Formula & Symmetry & Method & Average distance from Cl to its 4 nearest neighbors [angstrom] \\
\hline
Na$_{2}$GeBr$_{3}$Cl & Amm2, no. 38 & HSE06 & 2.776 \\
Li$_{2}$MgBr$_{2}$Cl$_{2}$ & Cmmm, no. 65 & r2SCAN & 2.609 \\